| Compound | Space group | Functional | Result |
|---|---|---|---|
| Rb2K3IO6 | C2/m, #12 | r²SCAN+SOC | valence-band spin splitting 0.00 meV; linear spin-splitting coefficient for holes 0.00 eV Å; energy separation of the spin-split conduction bands 0.00 meV; spin-splitting coefficient αCB 0.00 eV Å |
| Rb3OI | P63/mmc, #194 | r²SCAN+SOC | valence-band spin splitting 0.00 meV; linear spin-splitting coefficient for holes 0.00 eV Å; energy separation of the spin-split conduction bands 0.00 meV; spin-splitting coefficient αCB 0.00 eV Å |
| LiTlZnSe2 | C2/m | r²SCAN+SOC | valence-band spin splitting 0.00 meV; linear spin-splitting coefficient for holes 0.00 eV Å; energy separation of the spin-split conduction bands 0.00 meV; spin-splitting coefficient αCB 0.00 eV Å |
| Cs2TlPb2F7 | C2/m, #12 | r²SCAN+SOC | valence-band spin splitting 0.00 meV; linear spin-splitting coefficient for holes 0.00 eV Å; energy separation of the spin-split conduction bands 0.00 meV; spin-splitting coefficient αCB 0.00 eV Å |
| K2BaCe3O8 | R3m | r²SCAN+SOC | valence-band spin splitting 4 meV; energy separation of the spin-split conduction bands 0.00 meV |
| Zr2N2Se | P-3m1, #164 | r²SCAN+SOC | valence-band spin splitting 0.00 meV; linear spin-splitting coefficient for holes 0.00 eV Å; energy separation of the spin-split conduction bands 0.00 meV; spin-splitting coefficient αCB 0.00 eV Å |
| TlCdIBr2 | P21/m, #11 | r²SCAN+SOC | valence-band spin splitting 0.00 meV; linear spin-splitting coefficient for holes 0.00 eV Å; energy separation of the spin-split conduction bands 0.00 meV; spin-splitting coefficient αCB 0.00 eV Å |
| C14H16N2O3 | P-1, #2 | r²SCAN+SOC | valence-band spin splitting 0.00 meV; linear spin-splitting coefficient for holes 0.00 eV Å; energy separation of the spin-split conduction bands 0.00 meV; spin-splitting coefficient αCB 0.00 eV Å |